SrY2Se2S2 [P2], 2/2 superlattice
functional: HSE06
calculated band gap: 2.24 eV

SbTeSe [C2/m]
functional: HSE06
calculated band gap: 0.82 eV

FeRuP2 [Imm2]
functional: HSE06
remark: doubtful: it relaxed to a cell whose proportions differ from the given one's by over 8%
calculated band gap: 0.00 eV

NiPdB [P4/mbm], 1/1 superlattice
functional: r2SCAN+rVV10
calculated band gap: 0.00 eV